Simulation summary

We ran DFT-LDA on the C<sub>Ge</sub><sup>0</sup> defect (site 3 of 3) in Si<sub>7</sub>C<sub>2</sub>Ge<sub>5</sub> in C2 (56 atoms per supercell, pure elements as reference) (remark: doubtful: it includes the strain energy of another functional's geometry) and found that its formation energy is 2.01 eV.
When a neutral Ti vacancy in Ti3Zn2N in P4132 (24-atom cell, from the pure elements) is calculated with r²SCAN, the formation energy is 2.56 eV.
We ran r²SCAN+D3(BJ) on Mo<sub>3</sub>VS<sub>6</sub>Se<sub>2</sub> in Pm and found that its lattice constant a is 5.551 Å, its lattice constant b is 3.203 Å and its lattice constant c is 12.34 Å.
We ran HSE on SrMgGe in Pnma and found that its calculated widest gap near the Fermi level is 0.428 eV and its calculated gap between filled and empty levels is 0.428 eV.
We ran GGA-PBEsol on layered perovskite Sr2RuO4 in I4/mmm and found that its density of states within about 0.4 eV of the Fermi level is 0.456 states/eV per atom.
We ran rev-vdW-DF2 on Hf2NbCN2 in I4mm and found that its density of states within about 0.2 eV of the Fermi level is 0.299 states/eV per atom.
We ran HSE on N substituting for C (site 4 of 4) in Ta7VC8 in P-1 (1 in 16) and found that its substitution energy is -1.01 eV.
We ran GGA-PBEsol on a (1 0 0) slab of zircon-type HoVO<sub>4</sub> (3.6 Å slab) and found that its electron affinity is 5.74 eV.
When a (1 1 0) slab of LaZnAl in C2/m (15.8 Å slab) is calculated with BLYP (remark: doubtful: it includes the strain energy of another functional's geometry), the surface energy is 1.07 J/m2.
When a (0 1 0) slab of ZrRhGe in Pnma (8.0 Å slab) is calculated with GGA-PBEsol, the surface energy is 2.29 J/m2.
When a (1 0 1) slab of V<sub>5</sub>W<sub>4</sub>Ru in P4/mmm (8.9 Å slab) is calculated with HSE, the calculated band gap is 0.00 eV.
We ran MVS on the Hf<sub>Mn</sub><sup>0</sup> defect in Hf<sub>4</sub>MnFe<sub>3</sub> in P4/mmm (32 atoms per supercell) and found that its density of states within about 0.4 eV of the Fermi level is 0.937 states/eV per atom, its spin polarisation near the Fermi level is -32.29 %, its net spin moment of the cell is 12.73 μB and its largest spin moment on one atom is 2.785 μB.
When the Sn<sub>Sb</sub> defect (site 3 of 3) in Ga<sub>2</sub>AlAsSb<sub>2</sub> in P2 (1/8 substitution) is calculated with DFT-LDA (remark: doubtful), the net spin moment of the cell is 0.215 μB and the largest spin moment on one atom is 0.043 μB.
When a (101) film of BaCo2N2 (about 8 Å thick (on the ordered crystal's own axes)) is calculated with WC, the work function is 2.84 eV.
When the V<sub>Na</sub><sup>0</sup> defect (site 1 of 2) in Na<sub>3</sub>MoCl<sub>6</sub> in P-31c (40 atoms per supercell) is calculated with HSE (remark: doubtful), the calculated widest gap near the Fermi level is 1.036 eV.
When the Cu<sub>Ni</sub><sup>0</sup> defect (site 1 of 3) in CoNi<sub>3</sub>Cu<sub>2</sub>Al<sub>6</sub> in Amm2 (24 atoms per supercell) is calculated with r²SCAN, the density of states within about 0.4 eV of the Fermi level is 0.315 states/eV per atom and the spin polarisation near the Fermi level is -6.80 %.